Simulation summary

HSE06+D3 gives BTe (P-3m1, trigonal) a mean atomic volume of 21.2 Å^3/atom.